hexagonal La2O3 (P-3m1), Cu on La's site, charge +2, spin 1, about C1 symmetry, nucleus: La with 7 O at 2.33 to 2.77 Å, 2.75 Å from the atom with the most spin; PBEsol on HSE06 geometries (remark: a lower, rearranged state exists; the isotropic part lacks core polarization); ¹³⁹La Fermi contact hyperfine coupling -8.23 MHz; ¹³⁹La dipolar hyperfine term A_dip (A∥ = A_iso + 2A_dip) 0.45 MHz